First-principles data

diamond cubic Si [Fd-3m], Au on Si's site next to interstitial H, charge +1, spin 1/2, about C1 symmetry, nucleus: Si with 3 Si at 2.33 to 2.36 Å and 1 Au at 2.49 Å, with the most spin
functional: HSE06
remark: the isotropic part lacks core polarization
smallest-magnitude principal value of the ²⁹Si hyperfine tensor: -68.9 MHz
middle principal silicon-29 HFC value by magnitude: -69.2 MHz
largest-magnitude principal component of A(²⁹Si): -170 MHz